With DFT-r2SCAN, we obtain for TaVPt<sub>2</sub> [C2/m, #12] a mean nearest-neighbour (NN) distance of vanadium for a coordination number of 12 of 2.767 angstrom and a mean nearest-neighbour (NN) distance of tantalum for a coordination number of 12 of 2.793 angstrom.